{"formula": "clean cobalt (0001) surface", "case": "ordered monolayer of the alkyne C20H38 (R-C≡CH → RCC* + ½ H2, R = octadecyl), molecules packed at 3.81 per nm², 1 to a cell", "xc": "r2SCAN+rVV10 on rev-vdW-DF2 geometries", "remark": "this kind of calculation missed its lab check; such changes were mostly too negative", "work-function modification Δϕ due to the coating [eV]": -1.30}
{"formula": "ferroelectric o-phase (Pca21) Hf₀.₅Zr₀.₅O₂ (001) layer between two grounded Mo (110) contacts", "case": "sharp-interface monodomain model, 10 cation planes, ordered alloy supercell, Mo (bcc, Im-3m) strained to the film's in-plane cell, cubic fluorite reference for P", "xc": "r2SCAN+rVV10", "remark": "this method missed its lab check; includes any change in the interface's bonding", "n-type Schottky barrier for P away from the electrode relative to P toward it [eV]": 0.12, "eff. screening length [Å]": 0.010}